Calculated properties

[r²SCAN+rVV10 on rev-vdW-DF2 geometries] bare CoSi2(111), ending in a Si-Co-Si trilayer, ordered monolayer of the carboxylic acid C11H5F17O2 (R-COOH → RCOO* + ½ H2, R = 1H,1H,2H,2H-perfluorodecyl) (remark: not checked against measurements; a small difference, which magnifies errors): differential reaction energy per molecule from 2.34 to 2.73 molecules/nm² (negative = favorable) = -1.2 eV, differential reaction energy per molecule from 2.73 to 3.28 molecules/nm² (negative = favorable) = -3.1 eV
[ωB97M-V//ωB97X-D3(BJ)] the gas-phase ligand exchange Ni(CH2CHCH2)Cp + GeH4 → NiHCp + GeH3CH2CHCH2 (remark: not checked against measurements): enthalpic barrier at 298 K from infinitely separated reactants along the triplet reaction path = 123.0 kJ mol⁻¹
[r2SCAN] GeO2 in P42/mnm, cleavage on the (100) plane, rutile-type structure, cut between atomic planes 0.50 Å apart, with O outermost on both sides: energy per unit area to pull the two half-crystals rigidly apart by 1.4 Å = 2.951 J/m^2, energy per unit area to pull the two half-crystals rigidly apart by 1.9 Å = 3.300 J/m^2, energy per unit area to pull the two half-crystals rigidly apart by 2.6 Å = 3.505 J/m^2, energy per unit area to pull the two half-crystals rigidly apart by 3.6 Å = 3.591 J/m^2, energy per unit area to pull the two halves far apart without relaxation = 3.613 J/m^2
[PBEsol on HSE06 geometries] alpha-alumina in No. 167, Co_{Al}, charge -2, spin 1, about C3 symmetry, nucleus: O with 3 Al at 1.78 to 1.90 Å and 1 Co at 2.18 Å, 2.18 Å from the atom with the most spin, mean of 3 alike: a_iso(¹⁷O) = -20.7 MHz, ¹⁷O anisotropic hfi parameter (A∥ − a)/2 = -3.44 MHz, ¹⁷O quadrupole coupling constant = 2.28 MHz, net unpaired spin inside the atomic Voronoi polyhedron = 0.033 electrons
[HSE06 on r²SCAN geometries] a-In–Ga–Zn–O with cation ratio In:Ga:Zn = 1:4:1, O atom (bonded to 2 Ga and 1 Zn; 2.86 Å from the defect) at an O vacancy (charge +2; the missing O was bonded to 2 Ga and 2 Zn; nearest metals Ga at 2.0 Å, Zn at 2.4 Å, Ga at 2.8 Å, Zn at 2.9 Å and Zn at 3.3 Å) (remark: such values missed their lab check; a learned potential made the glass): ¹⁷O C_Q = 6.28 MHz
[PBEsol ΔSCF on r²SCAN+rVV10 geometries] silanol-terminated SiO₂ (α-cristobalite, (101) face) with 4.9 single ≡Si–OH sites per nm², surface O atom (bonded to Si, and to Si of the adsorbate; 0.1 Å below the adsorbate-free surface's top heavy atom; one of 2 alike) beside the adsorbed product of the step O-H* + O-SiCl3* → (O)2SiCl2* + HCl (earlier: SiCl4 binds at O-H and loses Cl as HCl), areal coverage of 0.61 per square nanometer (remark: its lab check passed, but had no case like this; the product may have lower forms): binding energy Eb of the oxygen 1s level with respect to the vacuum level of the surface without adsorbates (calibrated to one measured line) = 538.54 eV, ΔBE(O 1s) vs. the substrate peak = 0.60 eV
[r²SCAN+rVV10//rev-vdW-DF2] the reaction Zr(CH3CH(CH2)CH3)Cl3* → ZrCl3* + CH3CH(CH2)CH3* on Al-terminated D023-ZrAl3(110) (remark: the same calculation in rev-vdW-DF2 missed its lab check): forward activation barrier from the adsorbed reactant = 0.61 eV
[r²SCAN with HSE06 band edges] ordered In₀.₂₅Al₀.₇₅P in No. 215, Na_{Al}, alloy with an ordered atomic arrangement: most positive stable charge = 1 e, lowest stable defect charge state = -2 e
[r²SCAN+rVV10] As₂Se₃ in the amorphous state, reaction As-Se + HCl → As-Cl + H-Se of one molecule with one As-Se bond, at a typical As–Se–As linkage of 100°, breaking bond 2.42 Å, target As bonded to 3 Se, leaving Se to 2 As (remark: a learned potential made the glass; a higher saddle may lie on the way): calculated Γ-point band gap of the cell at the transition state = 1.09 eV
[rev-vdW-DF2//r²SCAN+rVV10] β-Si3N4(0001) with 6.0 OH and 6.0 NH per nm², etch step (*N)2(*NH)SiF + HF(g) + HF(g) → (*N)(*NH)SiF2 + *NH + HF(g) (HF breaking the Si-N back bond (to *N), with a second HF as the proton's relay), 1.50 nm² cell (remark: not checked against measurements; the surface is metastable, as it has a lower form): coadsorption energy E_coads of both reactant molecules (negative = bound) = -1.06 eV
[RPBE on rescaled r²SCAN geometries] Mo₃Al in No. 223, helium trapped by the molybdenum vacancy (remark: not checked against measurements): log10 of the vacancy concentration per host atom required to trap 50% of the He at 100 °C = -48.3, log10 of the vacancy concentration per host atom required to trap 50% of the He at 400 °C = -26.8, log10 of the vacancy concentration per host atom required to trap 50% of the He at 800 °C = -16.8
[r2SCAN] In₂O₃ in the amorphous state, O atom (bonded to 3 In; 2.85 Å from the defect) at interstitial H (charge -1; as a hydroxyl; nearest metals In at 2.5 Å, In at 2.6 Å, In at 2.7 Å, In at 2.8 Å and In at 2.9 Å) (remark: such values missed their lab check; a learned potential made the glass; it may ionize in a larger cell; metals trap two of the electrons, and in HSE06 such forms are almost never as stable as charge +1; includes a lasting rearrangement of the glass; the sign means little, as η is near 1): ¹⁷O C_Q = 4.58 MHz, quadrupole asymmetry parameter η = 0.95
[r²SCAN+rVV10//rev-vdW-DF2] reaction Ti(NH3)CpCl2* → Ti(NH3)CpCl* + Cl* on N/Ti-terminated TiN(100) (remark: this method puts whole depositions too far uphill): energy change of the surface reaction, each species adsorbed on its own = -0.29 eV
[binary-encounter-Bethe (BEB) theory on G0W0 levels//ωB97X-D3(BJ)] gaseous SeH(OEt), name: ethoxohydridoselenium (remark: not checked against measurements): ionization rate constant Kiz for Maxwellian electrons at Te = 2 eV = 3.7e-16 m³/s, ionization rate constant Kiz for Maxwellian electrons at Te = 3 eV = 2.8e-15 m³/s, ionization rate constant Kiz for Maxwellian electrons at Te = 5 eV = 1.7e-14 m³/s, ionization rate constant Kiz for Maxwellian electrons at Te = 10 eV = 8.7e-14 m³/s
[r²SCAN+rVV10] 8-formula-unit CaTiO₃ perovskite supercell with 1 C substituted for Ti, cell and ions fully relaxed at 0 GPa, P1 (remark: not checked against measurements): effective coordination number (ECN) of titanium = 5.4, largest deviation of Ti from its ideal lattice site = 0.18 Å, mean C–X distance (X = bonded atom) = 1.288 Å, shortest C bond length = 1.282 Å, effective coordination number (ECN) of carbon = 3, largest deviation of C from its ideal lattice site = 1.09 Å
[RPBE//rev-vdW-DF2] adsorbed O atom on CO-precovered Ir(211), CO precoverage 9.1 × 10¹⁴ cm⁻², lateral cell area: 1.09 nm² (remark: the same calculation in rev-vdW-DF2 missed its lab check on clean surfaces): E_form using H₂O gas and H₂ gas as references = 1.72 eV, change in adsorption energy relative to the clean surface (positive = weaker binding) = 1.64 eV
[r²SCAN with a full core hole] a-In–Ga–Zn–O with cation ratio In:Ga:Zn = 5:1:6, O atom (neighbours Ga at 1.90 Å (which has 4 O), Zn at 2.07 Å (4 O), Zn at 2.19 Å (4 O), In at 2.28 Å (5 O)), quenched structure 5, no defects, broadening of 1 eV, energy axis shifted so the ZnO peak matches experiment (remark: not checked against measurements; a learned potential made the glass): O K-edge absorption cross section at the 1st of 3 peaks = 0.91 Mb, O K-edge XAS peak cross-section (peak 2 of 3) = 1.00 Mb, σ_peak (O K-edge XAS, peak 3 of 3) = 0.40 Mb
[HISS] N-on-O substitutional defect near the amorphous HfO₂/amorphous InGa₃Zn₂O₈ heterointerface, z = 0.6 Å into a-InGa₃Zn₂O₈ (z = 0 at interface 1), bonding neighbors: 1 Ga, 1 Hf, 1 Zn (remark: one site in one model; the glass itself may hold the carrier; includes a wider rearrangement of the stack; not converged with the cell's size; the same calculation in HSE06 missed its lab check): ε(+3/+2) − E_VBM, a-InGa₃Zn₂O₈ = 2.92 eV, ε(+2/+1) − E_VBM, a-InGa₃Zn₂O₈ = 3.36 eV, ε(+1/-1) − E_VBM, a-InGa₃Zn₂O₈ = 3.29 eV
[r²SCAN with a full core hole] amorphous Ga-Zn oxide (Ga:Zn = 5:1), O atom (neighbours Ga at 1.85 Å (which has 4 O), Ga at 1.86 Å (4 O), Ga at 2.04 Å (5 O)), defect-free, quenched sample 7, 1 eV broadening, energy scale calibrated to ZnO's measured peak (remark: not checked against measurements; a learned potential made the glass): O K-edge absorption cross section at the 1st of 3 peaks = 1.25 Mb, O K-edge XAS peak cross-section (peak 2 of 3) = 0.93 Mb, σ_peak (O K-edge XAS, peak 3 of 3) = 0.47 Mb
[LAK on r²SCAN geometries] InGaZnO₄ in the amorphous state, O atom (bonded to 1 In, 1 Ga and 1 Zn; 3.49 Å from the defect) at an O vacancy holding one H (charge -1; as H on metal; the missing O was bonded to 1 In, 2 Ga and 1 Zn; nearest metals Ga at 1.5 Å, Zn at 1.7 Å, In at 2.4 Å, Ga at 2.5 Å and Ga at 2.9 Å) (remark: such values missed their lab check; a learned potential made the glass; it may ionize in a larger cell; metals trap two of the electrons, and in HSE06 such forms are almost never as stable as charge +1): ¹⁷O C_Q = 5.07 MHz
[DD-PBE0 on r²SCAN+rVV10 geometries] Ruddlesden-Popper-type Sr₄Hf₃O₁₀, coherently strained (001) film, biaxial ε∥ = -2%, P21/c symmetry (remark: not checked against measurements; the Ruddlesden-Popper cell can't hold tilts that may lower it): calculated energy band gap = 6.48 eV
[r²SCAN+rVV10//rev-vdW-DF2] PtF₆ on Si-terminated PtSi(011) (cell axes b < a < c) pre-covered with 5.7 Cl/nm², lateral cell area: 1.58 nm² (remark: the same calculation in rev-vdW-DF2 missed its lab check on clean surfaces; the surface itself rearranges; the layer rearranges into a higher form than its reference, and a lower one may exist; an adsorbed state may be short-lived): ΔE_ads (negative for stable adsorption) = -4.92 eV
[harmonic transition-state theory on optB88-vdW//rev-vdW-DF2] decomposition of surface-bound SiBrI₃ to surface-bound SiBrI₂ and I on Si-terminated ZrSi₂(021) (c < a < b) (remark: the same calculation in rev-vdW-DF2 missed its lab check on barriers; an adsorbed state has a lower form, perhaps behind a barrier; no saddle, as the path falls straight to the products): log10 of the forward rate constant in s⁻¹ at 200 °C = 12.6, log10 of the forward rate constant in s⁻¹ at 300 °C = 12.5, log10 of the forward rate constant in s⁻¹ at 400 °C = 12.4
[r2SCAN] AlN (aluminum nitride) in No. 216, stretched along [110], otherwise unconstrained: lateral strain normal to both the tensile axis and [001] at 15% elongation = 2.5 %, lateral strain normal to both the tensile axis and [001] at 17.5% elongation = 2.7 %, lateral strain normal to both the tensile axis and [001] at 18.6% elongation = 2.7 %, lateral strain normal to both the tensile axis and [001] at 20% elongation = 2.6 %
[r2SCAN] monoclinic hafnium oxide, (N_{O}–V_{O}) defect complex, on O bonded to 4 Hf at 2.20 Å on average and O bonded to 3 Hf at 2.08 Å on average, magnetization 1 μB per cell at charge 0 and 0 μB per cell at charge -1, not the lowest-energy form at charge -1 (remark: such values missed their lab check): reorganisation energy λ for q = 0, starting at the q = -1 equilibrium geometry = 0.97 eV, dimensionless Huang–Rhys coupling constant S for the defect relaxing in charge state 0 from its charge -1 geometry = 32, effective phonon energy at charge 0, 0/-1 configuration coordinate = 24 meV, reorganisation energy λ for q = -1, starting at the q = 0 equilibrium geometry = 0.88 eV, dimensionless Huang–Rhys coupling constant S for the defect relaxing in charge state -1 from its charge 0 geometry = 29, effective phonon energy at charge -1, 0/-1 configuration coordinate = 23 meV
[HSE06] MgO in Fm-3m, B on Mg's site next to Sc on Mg's site, charge +1, spin 1/2, about Cs symmetry, nucleus: O with 4 Mg at 1.98 to 2.12 Å and 1 Sc at 2.04 Å, 2.76 Å from the atom with the most spin, mean of 2 alike: integrated p spin density inside the atomic PAW sphere = 0.022 electrons
[ωB97X-D3(BJ)] protonolysis reaction SiF(NH₂)₃(g) + NH₃(g) → Si(NH₂)₄(g) + HF(g): ΔS‡(298 K, 1 bar) relative to separated reactants on the singlet surface = -169.8 J/(mol K), zero-point energy of the singlet transition state relative to the separated reactants = 7.3 kJ mol⁻¹
[r2SCAN] Bi (bismuth) in No. 166, (10-11) facet, A7-type, 18.7 Å thick slab, stepped surface, 2D cell a = 9.06 Å, b = 9.80 Å, γ = 62°, one of its two faces, the Bi atom at a depth of 0.99 Å below the topmost atom (remark: may depend on the slab's thickness): net Bader charge = -0.02 e, d_min(Bi-Bi) = 3.056 Å
[r²SCAN+rVV10//rev-vdW-DF2] reaction SiH₄(a) + Br(a) → SiH₃(a) + HBr(a) on Sc/Si-terminated (010) ScSi (axis setting c < a < b) (remark: the same calculation in rev-vdW-DF2 missed its lab check): activation energy relative to the separately adsorbed reactants = 2.61 eV
[HISS] wurtzite gallium nitride, (Al_{Ga}–Fe_{Ga}) defect complex, spin state with total moment 5 μB for defect charge 0 and 4 μB for defect charge -1: offset ΔQ of the potential energy curve minima for charge states 0 and -1 = 0.94 amu^½ Å, maximum atomic displacement between charge states 0 and -1 = 0.09 Å
[optB86b-vdW] bilayer of CdI₂-type ZnBr₂ on ZrS₂ with parallel layers in AbC/BcA stacking, sites labeled bottom to top, uppercase for anions and lowercase for cations, strained to the same lattice parameter (remark: not checked against measurements): change in electrostatic potential from the bottom vacuum to the top vacuum = 58.5 mV, in-plane rigid-layer mode frequency = 13.1 cm-1, interlayer breathing mode of rigid layers = 33.8 cm-1
[HSE06 on r²SCAN geometries] initially bare Si(100), with buckled dimers (p(2×2)), then modified (added HCl: 6.8 per nm²), recoil ejection of H from the surface, kick along the outward normal to the H atom, which has 1 H-Si bond to the surface and lies 1.87 Å below the highest atom, 1.18 nm² cell at 0 K (remark: the same calculation in r2SCAN missed its lab check on differences between elements' cohesive energies): energy to remove a neutral H atom to infinity without relaxation = 3.44 eV